Computed values

1. HfSiC$_2$ (P3m1, no. 156), phosphorus dopant on a carbon site (next to 1 Hf and 3 Si), x_P = 16.7%: r2SCAN theoretical largest gap near E$_F$ 1.140 eV, theoretical HOMO-LUMO gap 0.000 eV
2. hexagonal-diamond Ge (P63/mmc), (0001) surface, 10.0 Å film, hydrogen-capped: PBE distance between the slab's top and bottom atomic planes, not counting H 7.424 angstrom, minimum pair distance r$_{min}$ (H atoms omitted) 2.476 angstrom
3. InAl3NAs3 (Cm), neutral In-on-As antisite (site 1 of 2), 32-atom cell, from the pure elements: PBE+D3(BJ) (remark: doubtful: it includes the strain energy of another functional's geometry) E$_f$ 2.4 eV
4. SrSnO3 (Imma): PBE a-axis lattice constant 5.778 angstrom, cell parameter along the b axis 8.138 angstrom, lattice parameter c 5.822 angstrom, ρ$_{calc}$ 6.170 g cm⁻³, average nearest-neighbour interatomic distance 2.167 angstrom, mean interatomic distance between strontium and its 5 nearest neighbouring atoms 2.601 angstrom [experiment: SrSnO3 (orthorhombic, Pnma): density 6.56 g/cm³ (powder, X-ray density)]
5. CoSnO$_2$ (R$\bar{3}$m, no. 166), antimony dopant on a tin site, 1 of 7 replaced: PBEsol a-axis lattice constant 2.977 angstrom, lattice parameter c 18.96 angstrom, average distance from the dopant site to its 2 nearest neighbors 2.235 angstrom, change in cell volume per atom 0.328 %
6. Ge$_3$Si (P6$_3$mc, no. 186), neutral germanium monovacancy (next to 1 Ge and 3 Si), simulation box of 32 atoms: PBE total spin moment per cell 0.094 Bohr magnetons, largest single-site spin moment (m$_{max}$) 0.010 Bohr magnetons
7. Zr$_2$Hf$_2$CN$_3$ (R3m, no. 160), (11$\bar{2}$0) face, d$_{slab}$ = 6.4 Å: r2SCAN (remark: doubtful: it includes the strain energy of another functional's geometry) surface energy per unit area 3.1 J/m²
8. Ga$_2$NAs (R3m, no. 160), (11$\bar{2}$0) face, d$_{slab}$ = 7.2 Å: PBE (remark: doubtful: the cell isn't fully relaxed) surface energy per unit area 0.2 J/m²